[HISS] Ni4Se3O (space group I-42m) (remark: doubtful: the cell and its end members may not have kept one structure): mixing enthalpy with respect to P42/mmc NiO and P42/mmc NiSe = 197.9 meV/atom